Simulation summary

[PET-OMat-S (machine-learned potential)] SrNiSi2 in R-3m, Sb_Si, 1 out of 16: energy of substitution = 0.48 eV
[r²SCAN] InSbSe3, Ti substituting for In in a sheet, 1 in 4 (remark: doubtful): calculated HOMO-LUMO energy gap ΔE_HL = 0.214 eV